We ran r²SCAN+U on MnV2O5 (Cmcm, #63) and found that its volume is 11.4 Å^3/atom.